[r2SCAN+rVV10] Ta3Te4 (P63/m, hexagonal): signed spin polarisation of the current (majority +, minority −) = 0.0 %, rms electron velocity at the Fermi level = 2.92 10⁵ m/s, smallest unscreened plasma frequency for any polarisation direction = 0.63 eV, resistivity × mean free path (ρλ) = 41.1 10⁻¹⁶ Ω m², product of bulk resistivity and mean free path along the most favourable axis = 15.0 10⁻¹⁶ Ω m², ρλ figure of merit along the least favorable axis = 307.1 10⁻¹⁶ Ω m²
[GGA-PBEsol] B1 TiC: phonon contribution to the resistivity at T = 300 K along the best-conducting axis = 12.49 uOhm cm, resistivity anisotropy ρ_max/ρ_min = 1.00, 300 K nanowire resistivity for a square cross section 8 nm on a side = 35.2 uOhm cm